Simulation summary

| compound | symmetry | case | theory | remark | result |
|---|---|---|---|---|---|
| reaction Ru(CH3)Cp(CO)2* → Ru(CH3)Cp(CO)* + CO* on Ru(0001) precovered with 10.1 O per nm² | - | supercell area of 1.59 nm² | rev-vdW-DF2 | this method missed its lab check on clean surfaces' barriers | transition-state energy relative to the adsorbed reactant 0.18 eV; transition-state level on the energy profile, with the gas-phase reactant as zero -1.06 eV; transition-state destabilisation relative to the clean surface, both energies referenced to the gas (positive = less stable) 1.58 eV |
| free-standing HfO2 slab (parent phase: polar orthorhombic Pca21, orientation: (100), cation layers: 6) | - | polar axis c, 1×2 cell, bare, 1 Y for Hf and 1 interstitial H per 51 Å² cell, dopants in the second cation layer | LDA on r²SCAN+rVV10 geometries | the same calculation in r2SCAN+rVV10 missed its lab check; includes a move of the H to the surface; the doped film is only metastable with the dopants in the middle | Y segregation energy relative to the slab centre (negative if favourable) -1.009 eV per Y |
| otherwise H-terminated Ge(110) | - | band of the twist of BH2 bonded to two Ge (mixed with the wag of H bonded to B and Ge; one mode per cell) at the reacting site after the step B2H6(g) → BH3* + BH3(g) (at two bonded surface atoms (bare Ge and bare Ge)), 1.4 nm² surface cell | PBEsol | not checked against measurements; the product may have lower forms | infrared intensity I⊥ (per cell, field perpendicular to the surface plane) 0.9 km/mol |
| α-cristobalite SiO2(101) with 4.9 single silanols per nm² | - | band of the Si-O stretch of OH bonded to Si (mixed with the bend of OH bonded to Si; motion of the slab's own bonds; 6 modes per cell) at the reacting site before the step O-H* + SiMe3(OEt) → O-SiMe2(OEt)* + CH4, 1.6 nm² cell | r²SCAN+rVV10 | such values missed their lab check in r2SCAN+rVV10 | lower end of the band's harmonic frequency range 890 cm⁻¹; max. harmonic freq. in the band 956 cm⁻¹; ω_harm for an E-field along the surface normal 921 cm⁻¹; harmonic wavenumber for an electric field parallel to the surface 913 cm⁻¹ |
| In-Ga-O in the amorphous phase (In:Ga at. ratio 1:5) | - | O atom (bonded to 1 In and 2 Ga; 3.68 Å from the defect) at interstitial H (charge -1; as a hydroxyl; nearest metals Ga at 2.3 Å, Ga at 2.6 Å, In at 2.7 Å, Ga at 2.8 Å and Ga at 3.1 Å) | r²SCAN | such values missed their lab check; a learned potential made the glass; metals trap two of the electrons, and in HSE06 such forms are almost never as stable as charge +1 | oxygen-17 quadrupolar coupling C_Q 4.84 MHz; EFG tensor asymmetry 0.39 |
| Ga-Zn-O in the amorphous phase (Ga:Zn at. ratio 2:1) | - | O atom (bonded to 2 Ga and 1 Zn at 1.82 to 1.92 Å), undefected host, quenched structure no. 4 | r²SCAN | such values missed their lab check; a learned potential made the glass | oxygen-17 quadrupolar coupling C_Q 4.45 MHz; EFG tensor asymmetry 0.26 |
| free-standing Hf0.5Zr0.5O2 slab (parent phase: polar orthorhombic Pca21, orientation: (111), cation layers: 10) | - | P ∥ c, alternating Hf/Zr planes, 4 H2O(ads) per face and 1 H⁺ moved (P+ face → P− face) per 45 Å² | r²SCAN+rVV10 | not checked against measurements | mean Bader charge of the cations in cation layer 1 from the face the polarization points toward 2.67 e; mean Bader charge of the cations in cation layer 2 from the face the polarization points toward 2.68 e; mean Bader charge of the cations in cation layer 3 from the face the polarization points toward 2.67 e; mean Bader charge of the cations in cation layer 4 from the face the polarization points toward 2.67 e; mean Bader charge of the cations in cation layer 5 from the face the polarization points toward 2.67 e; mean Bader charge of the cations in cation layer 6 from the face the polarization points toward 2.67 e |
| bare Si0.5Ge0.5(100), with buckled dimers (p(2×2)) | - | one impact of a neutral 50 eV Ar atom, incident along the normal, aimed at a point 0.1 Å from the highest Si atom, on a line that passes 0.10 Å from Si 0.9 Å below the top and 1.97 Å from Ge 3.1 Å below the top, slab at 0 K, depths below the host's highest atom, negative above it | r²SCAN molecular dynamics | the slab is thin for this impact; one trajectory, not a mean | depth of the incident particle at 0.8 fs -3.02 Å; depth of the incident particle at 5 fs -2.37 Å; depth of the incident particle at 9.2 fs -1.72 Å; depth of the incident particle at 13.4 fs -1.07 Å; depth of the incident particle at 17.9 fs -0.43 Å; depth of the incident particle at 20.1 fs -0.21 Å |
| polar Pca2₁ HfO2 containing Ca on 6.25% of cation sites together with compensating O-site vacancies on 3.12% of O sites | - | ε = 0% (biaxial), (111) film, Hf30Ca2O62 SQS supercell, uniform P reversal along the tetragonal-mediated path | r²SCAN | the same calculation in r2SCAN+rVV10 missed its lab check; the tetragonal structure is distorted; real films switch at far lower fields | intrinsic Ec from the steepest slope of the path (forward) 16.3 MV/cm; homogeneous-switching coercive field from the path's steepest slope, backward 10.2 MV/cm |
| layer of Rh adatoms on the Rh(100) surface | - | supercell area of 1.16 nm² | r²SCAN+rVV10//rev-vdW-DF2 | not checked against measurements; lies above a mixture of thinner and denser layers in rev-vdW-DF2 | integral formation energy per adsorbate at 3.4 nm⁻², Rh(s) reference 0.36 eV; integral formation energy per adsorbate at 5.2 nm⁻², Rh(s) reference 0.36 eV; integral formation energy per adsorbate at 6.9 nm⁻², Rh(s) reference 0.23 eV; integral formation energy per adsorbate at 8.6 nm⁻², Rh(s) reference 0.20 eV; integral formation energy per adsorbate at 10.3 nm⁻², Rh(s) reference 0.14 eV; integral formation energy per adsorbate at 12.0 nm⁻², Rh(s) reference 0.08 eV |
| gaseous Mo(NtBu)Me2 | - | name: (tert-butylimido)dimethylmolybdenum | binary-encounter-Bethe (BEB) theory on Hartree-Fock orbitals with an ωB97M-V threshold | not checked against measurements | 10 eV total electron ionisation (EI) cross-section 0.370 Å² |
| TiSi2 | Cmcm | Ni impurity, Δμi ≤ 0 and vacancy E_f ≥ 0 as the only bounds on the rich limits, no limits from other compounds | optB86b-vdW on r²SCAN geometries | not checked against measurements | equilibrium interstitial diffusion activation energy Q in the Ti-rich limit, measured from its lowest-energy site 4.60 eV; equilibrium interstitial diffusion activation energy Q in the Si-rich limit, measured from its lowest-energy site 3.75 eV |
| Ru2Al3 | I4/mmm | vacancy-assisted Ca migration, substitutional on the Ru site, paired with V_Ru | RPBE on r²SCAN geometries | not checked against measurements; activation energies built on it missed their lab check | barrier to migration parallel to the (001) plane 3.43 eV; upper limit on the migration energy for diffusion in all three dimensions 8.56 eV; highest transition-state energy among the impurity hops, referenced to the ground-state impurity–vacancy complex 3.43 eV |
| SiMe4 adsorbed on bare β-Si3N4(0001) | - | undissociated, 0.67 molecules/nm² | r²SCAN+rVV10 | the surface is metastable, as it has a lower form; at best metastable, as a reacted form is lower in r2SCAN+rVV10 | shortest C(adsorbate)-Si(surface) bond length 2.01 Å; maximum adsorption-induced Si–C bond length change 0.102 Å; maximum adsorption-induced C–H bond length change 0.026 Å |
| bare tungsten (110) substrate | - | band of the rock of CH3 bonded to Si and W (mixed with the rock of CH3 bonded to Si; the higher in wavenumber of 2 such; one mode per cell) at the reacting site after the step SiMe3(NMe2) → SiMe3* + NMe2*, 1.1 nm² surface cell | rev-vdW-DF2 | not checked against measurements; the product may have lower forms | infrared intensity I⊥ (per cell, field perpendicular to the surface plane) 20 km/mol |
| amorphous phase of Ni48Al12O40 | - | quenched melt, moments initialised ferromagnetically, frozen lattice, total from two parallel spin currents | LDA + Kubo-Greenwood on PBEsol geometries | the same calculation in PBEsol missed its lab check on glasses; spin mixing could raise it; the true value may be far higher, owing to localization; functionals differ widely on it; its elements have begun to separate, so it may depend on the cell's size; a learned potential made the glass | residual electrical resistivity ρ_res 374 uOhm cm |
| AuSn | P63/mmc | NiAs-type structure, in shear on (0001) along [2-1-10], other stresses relaxed | RPBE | - | shear component of the Cauchy stress at an imposed shear strain of 1.4% 0.32 GPa; shear component of the Cauchy stress at an imposed shear strain of 3.5% 0.77 GPa; shear component of the Cauchy stress at an imposed shear strain of 7% 1.44 GPa; shear component of the Cauchy stress at an imposed shear strain of 10.5% 2.02 GPa; shear component of the Cauchy stress at an imposed shear strain of 14% 2.47 GPa |
| aqueous conversion of [Sn(C2H3O2)(OH)(H2O)] (distorted trigonal pyramidal, singlet, ligand bound by 1 carboxyl O) to [Sn(C2H3O2)(OH)] (trigonal pyramidal, singlet, ligand bound by 2 carboxyl O) | - | balanced by liquid water; ligand, in any protonation state: acetate | r²SCAN-D4/SMD//B3LYP-D4 with no outer waters | not checked against measurements | standard Gibbs energy change at 25 °C 4.6 kJ mol⁻¹ |
| NiO (100) surface, no adsorbates | - | etch step SF4(g) → F (on 1 Ni) + SF3 (on 2 Ni and 1 O), with the surface's Ni-O parted (SF4 breaking its S-F bond), 1.38 nm² supercell | RPBE//r²SCAN+rVV10 | not checked against measurements; no Hubbard U | reaction energy from the separated reactants to the product 0.24 eV |
| otherwise clean GaAs(111)A 2×2 surface | - | reaction H2(g) + Cl* → H* + HCl(g) (exchange with a surface group; the molecule's H atom bonds to the surface group's Cl atom, and the rest of the molecule stays on the surface) at a surface Ga atom, H on an adjacent As, 1.66 nm² surface cell | RPBE//r²SCAN+rVV10 | not checked against measurements | ΔE‡ (largest minimum-to-saddle-point energy rise) 1.05 eV; ΔE‡ measured from the infinitely separated reactants 1.08 eV; reverse reaction barrier measured from an intermediate 0.54 eV; max(Ej − Ei) over all states i and later states j of the reaction path, including the desorbed state 1.08 eV |
| pristine bixbyite-type In2O3(111) | - | surface In atom (bonded to 5 O, and to F of the adsorbate; 1.0 Å below the adsorbate-free surface's top heavy atom; one of 2 alike) beside intact adsorbed MoF6, coverage 0.56 × 10¹⁴ cm⁻² | r²SCAN+rVV10 | partly dissociated, with a bond stretched by over 18%; at best metastable, as a reacted form is lower; a bond of the surface opens | distance from In to its nearest bonded O neighbour 2.10 Å; length of the longest indium–oxygen bond 2.41 Å; interatomic distance of the In-F bond (substrate to adsorbate) 2.12 Å |
| bare Cu(111) | - | N atom (bonded to 2 C and Sn, and to Cu of the surface; one of 2 alike) of intact adsorbed Sn(NMe2)4, coverage 0.67 per nm² | RPBE ΔSCF on r²SCAN+rVV10 geometries | its lab check passed, but had no case like this; partly dissociated, with a bond stretched by over 18%; at best metastable, as a reacted form is lower | N 1s BE (vs. EF, one-point calibration to experiment) 397.25 eV |
| In-Ga-O in the amorphous phase (In:Ga at. ratio 2:1) | - | O atom (neighbours Ga at 1.80 Å (which has 4 O), In at 2.05 Å (6 O), In at 2.11 Å (6 O)), quench 1, defect-free, rearranged to lower energy, 1 eV broadening, energies calibrated to expt. ZnO peak | r²SCAN with a full core hole | such values missed their lab check; a learned potential made the glass | O K-edge XANES onset energy at σ = 0.25 Mb 531.81 eV; centroid energy of the O K-edge absorption spectrum between 528 and 548 eV 538.78 eV; O K-edge XANES peak energy (peak 1 of 2) 534.2 eV; O K-edge XAS peak position (peak 2 of 2) 539.8 eV |
| the reaction Mo(cyclo[CCHCHCHCH])* → Mo* + cyclo[CCHCHCHCH]* on Si-terminated hexagonal MoSi2(10-11) | - | - | harmonic transition-state theory on RPBE//rev-vdW-DF2 | DFT didn't follow the whole path | log10 k_fwd (s⁻¹) at 200 °C -6.6; log10 k_fwd (s⁻¹) at 300 °C -3.0; log10 k_fwd (s⁻¹) at 400 °C -0.5; log10 of the reverse rate constant in s⁻¹ at 300 °C, per site at unit coverages 11.7 |